Simulation summary

1. antiperovskite Sc3InN in Pm-3m: phonons alone in r2SCAN, at 300 K electronic mean free path ℓ at T = 300 K calculated with r²SCAN 9.8 nm
2. tetragonal Tc5Si3 (technetium silicide) in I4/mcm: phonons alone in r2SCAN, at 300 K electronic mean free path ℓ at T = 300 K calculated with r²SCAN 1.1 nm